DFT results

With r2SCAN+rVV10, we obtain for polar o-HfO2 with 3.12% of the cations replaced by Ba and 1.56% of the O sites left vacant as compensation ((111) film, 0% biaxial strain, one Hf31BaO63 SQS) a mean net Bader charge of Ba of 1.53 e, a mean net Bader charge of Hf of 2.73 e and a mean net Bader charge of O of -1.37 e.